First-principles data

According to DFT (r2SCAN), Rb2HfIrO6 in No. 225 has a formation energy of -2.0 eV/atom.
At the DFT (r2SCAN) level, Ta2CuB2 in Immm shows a formation energy of -0.6 eV/atom.
According to DFT (r2SCAN), CuZr2N3 in R3m has a formation energy of -1.2 eV/atom.
According to r2SCAN+U, Ni2SiO5 in C2/m has a formation energy of -1.7 eV/atom.